Calculated properties

According to r2SCAN+rVV10, the reaction O-H* + SiHMe3 → O-SiMe3* + H2 (first ligand exchange) on hydroxylated α-cristobalite SiO2(101) (single silanols, 4.9 OH/nm²) (A_cell = 1.63 nm²) has a highest occupied level of the slab (before the step, relative to vacuum) of -8.31 eV, a lowest unoccupied level of the slab (before the step, relative to vacuum) of -1.59 eV and a change in the cell's outward dipole (at the transition state, from the surface before the step) of 0.40 e Å.